Computed values

PBEsol predicts that ordered Ta$_{0.25}$Nb$_{0.75}$Fe$_3$ (Im$\bar{3}$m, no. 229) has a mixing energy relative to NbFe$_3$ and TaFe$_3$ in the Pm$\bar{3}$m structure of 0.261 meV per atom.